Simulation summary

sapphire (Al2O3), point defect Zn_Al, charge +1, spin 1, about C3 symmetry, nucleus: Al with 6 O at 1.84 to 1.96 Å, 1.9 Å from the atom with the most spin, mean of 3 alike; DD-PBE0 on HSE06 geometries (remark: the sign means little, as η is near 1); quadrupole coupling eQVzz/h of ²⁷Al: -2.69 MHz
wurtzite AlN [P63mc], As on N's site, charge +2, spin 1, about Cs symmetry, nucleus: Al with 3 N at 1.84 to 1.86 Å and 1 As at 2.31 Å, 2.31 Å from the atom with the most spin; PBEsol on HSE06 geometries; quadrupole coupling eQVzz/h of ²⁷Al: 10.3 MHz; net spin on the atom (in its Voronoi cell): 0.024 electrons